Computed values

crystal & space group & case & theory & calculated band gap [eV] \\
\hline
CaGa4O7 & C2/c & +1.5% uniaxial strain along [010], other dimensions held & WC & 2.52 \\
ZrSnSSe$_3$ & - & 2D slab, uniaxial ΔL/L$_0$ = -1% along the in-plane direction orthogonal to a shortest lattice vector & r2SCAN & 0.16 \\